Computed values

With DFT (PBEsol), we obtain for intermetallic Sc$_2$IrCu [#225] (+1.6% biaxial strain in the (110) plane) an average DOS within approximately ±0.2 eV of the Fermi level of 0.597 states/eV per atom, a mean Fermi velocity ⟨v$_F$⟩ of 4.779 10⁵ m/s, a ΔE vs. the undeformed cell of 5.213 meV/atom and an average in-plane stress (σ$_{xx}$ + σ$_{yy}$)/2 (tensile > 0) of 3.176 GPa. With DFT (PBEsol), we obtain for Cd$_4$MgS$_2$Te$_3$ [#160] a C44 of 12.31 GPa, a Poisson's ratio (Hill) of 0.357, a longitudinal sound velocity v$_l$ (polycrystalline) of 3.554 km s⁻¹, an aggregate shear-wave velocity V$_S$ of 1.675 km s⁻¹ and a Θ$_D$ (elastic) of 180.8 K. Calculations on wurtzite magnesium telluride (-3% uniaxial strain along [11-20]) with HLE16 yield an ε$_∞$ (isotropic average) of 4.322 and an orientationally averaged refractive index in the long-wavelength limit of 2.079. With PET-OMat-S (machine-learned potential), we obtain for NbZr$_3$Si$_2$C$_2$ [#156] a softest optical mode frequency at q = 0 (negative if unstable) of 80.36 cm-1. With r2SCAN meta-GGA, we obtain for intermetallic Zr$_2$AgAl$_2$ [#127] a formation energy from the elements of -0.41 eV per atom. Calculations on magnesium germanium nitride (MgGeN$_2$) [#166] (-0.5% uniaxial strain along [11-20]) with DFT (PBEsol) (remark: doubtful) yield a directionally averaged lattice thermal conductivity κ$_L$ at room temperature of 18.83 W/m-K and a lattice contribution to the c-axis thermal conductivity at room temperature of 15.40 W/m-K. Calculations on intermetallic Ba$_2$SrBi$_2$ [#164] with HSE06 hybrid DFT yield a calculated electronic band gap of 0.53 eV. With r2SCAN meta-GGA, we obtain for intermetallic Au$_5$Ag [#65] (-0.5% uniaxial strain along [010]) a softest optical mode frequency at q = 0 (negative if unstable) of 61.71 cm-1. Calculations on the sodium hafnium oxide Na$_2$Hf$_2$O$_5$ [#12] with r2SCAN+D3(BJ) yield an ε$_∞$ (isotropic average) of 2.904 and an orientationally averaged refractive index in the long-wavelength limit of 1.704. Calculations on the rubidium yttrium chloride Rb$_3$YCl$_6$ [#148] with PET-MAD-S 1.6 (machine-learned potential) (remark: without LO-TO splitting) yield a highest phonon wavenumber at q = 0 (without LO–TO splitting) of 265 cm-1. With HSE06+BSE, we obtain for lithium zinc orthophosphate (LiZnPO$_4$) [#82] an electron–hole binding energy of the lowest direct excitonic state of 1.427 eV, an energy of the first bright exciton of 5.652 eV and a 589 nm refractive index with excitonic contributions included of 1.659. Calculations on intermetallic Sc$_2$Pd$_2$CuAu [#38] (on the lattice of Sc2Pd2AgAu) with HSE12s yield a calculated electronic band gap of 0.00 eV. With DFT (PBEsol), we obtain for VTiSn2C4 [P3m1] (on the lattice of HfTiSn2C4) an average DOS within approximately ±0.2 eV of the Fermi level of 0.426 states/eV per atom. Calculations on InSbS$_3$ [#36] (+2.4% uniaxial strain along [010], other dimensions held) with r2SCAN+D3(BJ) (remark: without LO-TO splitting) yield a highest phonon wavenumber at q = 0 (without LO–TO splitting) of 318 cm-1. Calculations on the niobium tungsten titanium carbide NbW$_4$TiC$_6$ [#187] with DFT (PBEsol) yield a softest optical mode frequency at q = 0 (negative if unstable) of 57.16 cm-1. Calculations on the calcium tin oxide Ca$_2$Sn$_3$O$_8$ [#12] (+2% uniaxial strain along [010]) with DD-r2SCANH yield a calculated electronic band gap of 5.65 eV.